Calculated properties

1. Al9MoNb2 (space group Fmmm): PET-OMat-S (machine-learned potential) atomic volume 16 Å3/atom